Calculated properties

MnNaFr₂H₆ (P3̄m1, No. 164)
functional: r2SCAN
m*_DOS (electrons): 3.0 m_e
effective density of states in the conduction band at 300 K: 1.3e+20 cm⁻³
CB1–CB2 separation within the CBM spin channel: 0.18 eV
hole DOS effective mass: 19 m_e
valence band effective density of states Nv at 300 K: 2.1e+21 cm⁻³
E(VB) − E(VB−1) in the spin channel of the valence-band maximum: 1.36 eV

Ba₅Sb₂O₁₁ (C2/c, No. 15)
functional: r2SCAN
m*_DOS (electrons): 0.99 m_e
effective density of states in the conduction band at 300 K: 2.5e+19 cm⁻³
CB1–CB2 separation: 0.20 eV
mh*: 5.3 m_e
hole DOS effective mass: 6.1 m_e
valence band effective density of states Nv at 300 K: 3.8e+20 cm⁻³